r2SCAN predicts that Ca3Pt2Ga9 (space group Immm) has a number of 5d electrons per platinum atom in filled states of 9.0, a centroid of the occupied Pt 5d PDOS (EF = 0) of -3.71 eV, a number of 4s electrons per gallium atom in filled states of 1.1, a centroid of the occupied Ga 4s PDOS (EF = 0) of -6.72 eV, a number of 4p electrons per gallium atom in filled states of 2.4 and a centroid of the occupied Ga 4p PDOS (EF = 0) of -3.42 eV.

r²SCAN+U shifted to the HSE06 gap predicts that Cu2CoGaO4 (space group P-3m1) has a calculated excess of the optical onset over the energy gap of 0.58 eV, a photon energy hν at the 10 per micron onset of direct absorption of 3.13 eV, an α_dir(589 nm) of 0.00 per μm and a maximum theoretical PV efficiency for a 0.5-micrometer-thick absorber (direct absorption only) of 2.5 %.

r2SCAN predicts that MgCu2-type ZrV2 has an interband contribution to ε2 at 3 eV of 17 and an interband contribution to ε2 at 5 eV of 9.5.

r2SCAN predicts that Ho2Ti3Si4 (space group P41212) has a bare intraband plasma frequency ħω_p of 1.73 eV, a lowest of the three principal unscreened plasma energies of 1.32 eV, a first (lowest) plasmon energy of 17.18 eV, an αs (opaque sample) of 50 %, a luminous transmittance of a 10 nm thick film of 27 % and a hyperbolic bandwidth of 0.00 eV.

r2SCAN predicts that RuTa2O7F (space group Cmmm) has a bulk elastic modulus of 240 GPa.

r2SCAN gives K5Pb2F13 (space group C2/m) an average Bader volume of K of 19.2 Å^3, an average Bader volume of Pb of 12.8 Å^3 and an average Bader volume of F of 16.2 Å^3.

HSE06 predicts that HgNbBr6 (space group C2/m) has a calculated smallest direct band-gap energy Eg,dir of 2.04 eV.

r²SCAN+rVV10 predicts that C8H6N4OS (space group P-1) has an effective mass of holes in a direction inclined at 21° to [110] of 3.5 mₑ, an effective mass of holes in a direction inclined at 8° to [1−10] of 11 mₑ and a hole band mass in a direction inclined at 6° to [001] of 23 mₑ.

HSE06 gives Na3Bi2UTe6 (space group C2/m) a calculated bandgap of 1.61 eV.

r2SCAN predicts that LaSc2Au3 (space group P4/mmm) has a net magnetic moment μ of 0.02 μB per atom.

r2SCAN gives K2LaCdF8 (space group Pmmm) a number of 4d electrons per cadmium atom in filled states of 10, a normalized first moment of the occupied Cd 4d projected density of states about the VBM of -4.77 eV, a number of 2p electrons per fluorine atom in filled states of 5.6 and a normalized first moment of the occupied F 2p projected density of states about the VBM of -1.42 eV.

r2SCAN gives RbO3 (space group P2_1/c) an electron mass 11° off the c-axis of 11 mₑ, an electron effective mass along [010] of 23 mₑ and a me* at 11° from the (100) plane normal of 29 mₑ.